Calculated properties

r2SCAN+rVV10 predicts that the reaction O-[C3H9Si]* + HfCpCl3 → O-Hf(C5H5)Cl2* + [C3H9Si]Cl (HfCpCl3 = trichloro(cyclopentadienyl)hafnium) at a full inhibitor layer of (dimethylamino)trimethylsilane (bound by SiMe3(NMe2) + H* → SiC3H9* + C2H7N; 2.8 per nm²) on amorphous SiO2 film surface with an areal OH density of 4.1/nm² (1.45 nm² surface unit cell) (remark: one patch of a glass that a learned potential made; the slab has a lower form) has a reacting Si-Cl distance at the transition state of 2.55 Å, a reacting Hf-O distance at the transition state of 2.15 Å, a reacting Si-O distance at the transition state of 2.37 Å and a reacting Hf-Cl distance at the transition state of 2.53 Å.
r2SCAN+rVV10 gives the reaction O-[C3H9Si]* + MoCl5 → O-MoCl4* + [C3H9Si]Cl at a full inhibitor layer of (dimethylamino)trimethylsilane (bound by SiMe3(NMe2) + H* → SiC3H9* + C2H7N; 2.8 per nm²), less one molecule per cell, on Cu2O(100) model of the Cu native oxide, with 5.6 bridging OH sites per nm² (1.43 nm² surface unit cell) (remark: an unconfirmed saddle) a reacting Si-Cl distance at the transition state of 2.22 Å, a reacting Mo-O distance at the transition state of 1.88 Å, a reacting Si-O distance at the transition state of 2.28 Å and a reacting Mo-Cl distance at the transition state of 2.51 Å.
r2SCAN+rVV10 gives the reaction O-[C3H9Si]* + HfCl4 → O-HfCl3* + [C3H9Si]Cl at a full inhibitor layer of (dimethylamino)trimethylsilane (bound by SiMe3(NMe2) + H* → SiC3H9* + C2H7N; 3.0 per nm²), less one molecule per cell, on hydroxylated monoclinic ZrO2(-111) with 4.5 bridging OH nm⁻² (1.33 nm² surface unit cell) a reacting Si-Cl distance at the transition state of 2.34 Å, a reacting Hf-O distance at the transition state of 1.93 Å, a reacting Si-O distance at the transition state of 2.31 Å and a reacting Hf-Cl distance at the transition state of 2.61 Å.
r2SCAN+rVV10 gives the reaction O-[C3H9Si]* + MoCl5 → O-MoCl4* + [C3H9Si]Cl at a full inhibitor layer of (dimethylamino)trimethylsilane (bound by SiMe3(NMe2) + H* → SiC3H9* + C2H7N; 2.7 per nm²), less one molecule per cell, on W native oxide, modeled as a-WO3 with 4.1 OH/nm² (1.46 nm² surface unit cell) (remark: an unconfirmed saddle; one patch of a glass that a learned potential made) a reacting Si-Cl distance at the transition state of 2.49 Å, a reacting Mo-O distance at the transition state of 2.00 Å, a reacting Si-O distance at the transition state of 2.21 Å and a reacting Mo-Cl distance at the transition state of 2.44 Å.
r2SCAN+rVV10 gives the reaction O-[C3H9Si]* + MoO2Cl2 → O-MoO2Cl* + [C3H9Si]Cl at a full inhibitor layer of (diethylamino)trimethylsilane (bound by SiMe3(NEt2) + H* → SiC3H9* + C4H11N; 2.7 per nm²), less one molecule per cell, on amorphous Al2O3 film surface with an areal OH density of 7.2/nm² (1.11 nm² surface unit cell) (remark: one patch of a glass that a learned potential made; the slab has a lower form) a reacting Si-Cl distance at the transition state of 2.38 Å, a reacting Mo-O distance at the transition state of 1.94 Å, a reacting Si-O distance at the transition state of 2.08 Å and a reacting Mo-Cl distance at the transition state of 2.56 Å.
r2SCAN+rVV10 predicts that the reaction Si2Cl6 → Si(SiCl3)Cl2* + Cl* at a full inhibitor layer of butanethiol (bound by BuSH → C4H9S* + ½ H2; 6.1 per nm²), less one molecule per cell, on clean Cu(111) surface (1.48 nm² surface unit cell) has a reacting Si-Cl distance at the transition state of 2.22 Å and a reacting Cl-Cu distance at the transition state of 3.23 Å.
r2SCAN+rVV10 gives the reaction O-[C4H12NSi]* + TiCl4 → O-TiCl3* + [C4H12NSi]Cl* at a full inhibitor layer of bis(dimethylamino)dimethylsilane (bound by SiMe2(NMe2)2 + H* → SiC4H12N* + C2H7N; 2.0 per nm²) on amorphous TiO2 with 4.1 OH per nm² (1.46 nm² cell) (remark: one patch of a glass that a learned potential made) a reacting Si-Cl distance at the transition state of 2.34 Å, a reacting Ti-O distance at the transition state of 1.88 Å, a reacting Si-O distance at the transition state of 2.03 Å and a reacting Ti-Cl distance at the transition state of 2.58 Å.
r2SCAN+rVV10 gives the reaction O-[C3H9Si]* + HfCl4 → O-HfCl3* + [C3H9Si]Cl at a full inhibitor layer of (dimethylamino)trimethylsilane (bound by SiMe3(NMe2) + H* → SiC3H9* + C2H7N; 2.5 per nm²) on a-Si2N2O surface with 1.7 NH2 nm⁻², 3.4 OH nm⁻² and 3.4 NH nm⁻² (1.18 nm² surface unit cell) (remark: one patch of a glass that a learned potential made; the slab has a lower form) a reacting Si-Cl distance at the transition state of 2.32 Å, a reacting Hf-O distance at the transition state of 2.22 Å, a reacting Si-O distance at the transition state of 2.30 Å and a reacting Hf-Cl distance at the transition state of 2.59 Å.
r2SCAN+rVV10 gives the reaction O-[C3H9Si]* + MoO2Cl2 → O-MoO2Cl* + [C3H9Si]Cl at a full inhibitor layer of (dimethylamino)trimethylsilane (bound by SiMe3(NMe2) + H* → SiC3H9* + C2H7N; 3.4 per nm²) on amorphous InGaZnO4 with 6.9 OH per nm² (1.16 nm² cell) (remark: one patch of a glass that a learned potential made; the slab has a lower form) a reacting Si-Cl distance at the transition state of 2.30 Å, a reacting Mo-O distance at the transition state of 1.96 Å, a reacting Si-O distance at the transition state of 2.31 Å and a reacting Mo-Cl distance at the transition state of 2.63 Å.
r2SCAN+rVV10 gives the reaction O-[C3H9Si]* + MoCl5 → O-MoCl4* + [C3H9Si]Cl at a full inhibitor layer of (dimethylamino)trimethylsilane (bound by SiMe3(NMe2) + H* → SiC3H9* + C2H7N; 2.5 per nm²), less one molecule per cell, on amorphous HfO2 with 6.7 OH per nm² (1.19 nm² cell) (remark: one patch of a glass that a learned potential made; other bonds change too) a reacting Si-Cl distance at the transition state of 2.41 Å, a reacting Mo-O distance at the transition state of 1.77 Å, a reacting Si-O distance at the transition state of 2.09 Å and a reacting Mo-Cl distance at the transition state of 2.56 Å.
r2SCAN+rVV10 predicts that the reaction O-[C3H9Si]* + HfCl4 → O-HfCl3* + [C3H9Si]Cl at a full inhibitor layer of (dimethylamino)trimethylsilane (bound by SiMe3(NMe2) + H* → SiC3H9* + C2H7N; 2.7 per nm²), less one molecule per cell, on amorphous MoO3 surface bearing 4.1 OH groups per square nanometer, a model of the native oxide on Mo metal (1.46 nm² surface unit cell) (remark: one patch of a glass that a learned potential made) has a reacting Si-Cl distance at the transition state of 2.54 Å, a reacting Hf-O distance at the transition state of 3.66 Å, a reacting Si-O distance at the transition state of 2.13 Å and a reacting Hf-Cl distance at the transition state of 2.54 Å.